1. MgCr2O4 (I41/amd), neutral Cr vacancy, 28-atom cell: DFT-r2SCAN total magnetic moment per cell 2 Bohr magnetons, maximum atom-resolved spin moment 2.842 Bohr magnetons
2. GaAlO3 (R-3), Hg substituting for Ga, 1 in 8: DFT (LDA) total magnetic moment per cell 1 Bohr magnetons, maximum atom-resolved spin moment 0.182 Bohr magnetons
3. γ-Li3BN2, Si replacing N, on 1 of 8 sublattice sites: DFT-r2SCAN (remark: doubtful: the moment doesn't fit the electron count, so bands are partly filled on this k-mesh) total magnetic moment per cell 0.500 Bohr magnetons, maximum atom-resolved spin moment 0.109 Bohr magnetons
4. orthorhombic GaSc2Al3N6 (Amm2), C replacing N (site 3 of 6), 4.17% C-doped: DFT-PBEsol (remark: doubtful: the moment doesn't fit the electron count, so bands are partly filled on this k-mesh) total magnetic moment per cell 0.555 Bohr magnetons, maximum atom-resolved spin moment 0.091 Bohr magnetons